First-principles data

Compound; Symmetry; Case; Functional; Remark; Result
AlNi2Ti2P; R3m, #160; on the lattice of Ti2Pt2AlP; GW (G₀W₀@PBE); -; calculated energy band gap 0.66 eV
Nb2CN; P3m1, #156; -; DFT (PBE); doubtful: it includes the strain energy of another functional's geometry; energy measured from that of the P-3m1 ordering with an unlike-pair fraction of 8% -15.17 meV per atom
AlGaIn2N4; P3m1, #156; P3m1 order with 10% unlike pairs; HSE06@PBE; -; calculated energy band gap 1.15 eV
HgPb2S2Te; P3m1, #156; -; PBE+D3(BJ); -; formation energy from the elements -0.33 eV/atom